DFT results

W (Im-3m), randomly placed Ag atoms on W sites, 6.0 per 100 lattice sites by PBEsol => typical Ag–Ag nearest-neighbor distance 3.19 Å, typical shortest Ag–W distance for each Ag atom 2.75 Å, typical W–W nearest-neighbor distance 2.69 Å